Calculated properties

Q: What does r²SCAN give for MgCd2Zn4Te7 (space group R3m) (-0.75% biaxial strain in the (0001) plane)?
A: The volume is 30.8 Å³/atom.

Q: What does MS1 give for C16H11ClO (space group P1) (ε_[010] = +2.25%, uniaxial)?
A: The computed smallest direct gap is 2.502 eV.

Q: What does TASK give for Sn2Pb2SSe3 (space group P3m1) (at 1.5 gigapascals)?
A: The computed smallest direct gap is 1.435 eV.

Q: What does SevenNet-0 (machine-learned potential) give for VAl2Fe (space group I-4m2)?
A: The volume is 13.0 Å³/atom.